First-principles data

Ca₂MgAsSb (Cmc2₁, #36), at 6 GPa | revM11 | calculated band gap: 5.72 eV
AlBF4 (I-42m) | DD-RSH-CAM | calculated band gap: 6.89 eV
monoclinic HfO₂, +1% uniaxial strain along [001] | GW (G0W0 from HSE06) | calculated band gap: 6.19 eV; vs measured: unstrained HfO2 (monoclinic, P21/c): band gap = 5.7 eV
NbNiCuAl (P-6m2) | HSE | calculated band gap: 0.00 eV
AlB₂As₃ (Imm2, #44) | HSE | calculated band gap: 1.15 eV
In₂Al₂PSb₃ (P3m1, #156) | HSE | calculated band gap: 0.00 eV
NiAs-type SnCu, +1.5% shear strain between [0001] and [11-20] | HSE | calculated band gap: 0.00 eV
KTlIn₂F₄ (potassium thallium indium fluoride) (Pm, #6) | HISS+SOC | calculated band gap: 1.28 eV